Computed values

Within strained cells' levels (r²SCAN, without spin-orbit coupling), GaSi2AsTe6 (R3) (temperature: 600, bands: hse06, carriers: holes, doping: 19) is found to have a hole deformation potential of 1.6 eV.
RbPrSe4 (P4/nbm) was studied in r²SCAN+rVV10, where its K_0 equals 37 GPa.